the gas-phase ligand exchange RhHCl2 + SiH4 → RhH2Cl + SiH3Cl / PW6B95-D3(BJ)//ωB97X-D3(BJ) (remark: not checked against measurements) / ΔH_r(T = 298 K): -53.1 kJ mol⁻¹
metathesis reaction Ta(CH₃)₃Cl₂(g) + SiH₃N(CH₃)₂(g) → Ta(N(CH₃)₂)(CH₃)₂Cl₂(g) + SiH₃CH₃(g) / CCSD(T)//ωB97X-D3(BJ) (remark: not checked against measurements) / ΔH_r(T = 298 K): -82.9 kJ mol⁻¹